First-principles data

| Formula | Space group | Functional | N(E) within ~0.2 eV of E_F [states/eV per atom] |
|---|---|---|---|
| YTiHfIr₂ | I-4m2 | MS-B86bl | 0.893 |